Simulation summary

gaseous NiH(dmap), name: (1-dimethylamino-2-propoxo)hydridonickel; ωB97X-D3(BJ); Ni partial atomic charge (Hirshfeld) 0.26 e; Hirshfeld (stockholder) charge of the terminal H directly attached to the central Ni -0.19 e; Hirshfeld charge on the 1-dimethylamino-2-propoxo ligand -0.07 e; Ni Hirshfeld spin population 1.71; net Hirshfeld spin population at the lone H ligand of the central Ni 0.04; Hirshfeld spin population on the 1-dimethylamino-2-propoxo ligand 0.25